Simulation summary

r2SCAN predicts that Ca3Au2Ge4 (C2/m) has a G-modulus of 31.3 GPa, a Young's modulus of 80.3 GPa, a lateral contraction ratio ν of 0.28, a theoretical density of 6.50 g cm⁻³, a hydrostatic bulk modulus of 54.7 GPa and an A^U of 0.76.